{"formula": "germanium diselenide", "case": "sheet, on the lattice of TiSe2", "xc": "r2SCAN", "VBM depth below vacuum [eV]": 5.78}
{"formula": "tetragonal RbK2Mn2F7", "sg": "No. 139", "case": "+1.5% biaxial strain in the (001) plane, other dimensions held", "xc": "r2SCAN", "remark": "not the ground state", "net spin moment [μB/atom]": 0.83}
{"formula": "tetragonal Ba2ZrSnO6", "sg": "No. 123", "case": "+1% biaxial strain in the (001) plane, other dimensions held", "xc": "PET-OMat-S+D3(BJ) (machine-learned potential)", "remark": "without LO-TO splitting", "top zone-centre optical mode [cm⁻¹]": 687}
{"formula": "B1 rubidium chloride", "xc": "GW (G₀W₀@PBE)", "theoretical band-gap energy [eV]": 7.86, "experimental value": "band gap 8.2 eV (NaCl type)"}